Formula & Symmetry & System & Theory & Defect formation energy [eV] \\
\hline
Li$_2$TlAlSe$_4$ & I$\bar{4}$ & neutral V$_\text{Li}$ center (site 1 of 2), pure-element reservoirs, 32-atom supercell & DFT-r2SCAN & 3.65 \\
LaRhAsO & P4/nmm & neutral V$_\text{La}$ center, pure-element reservoirs, 32-atom supercell & DFT-r2SCAN & 6.38 \\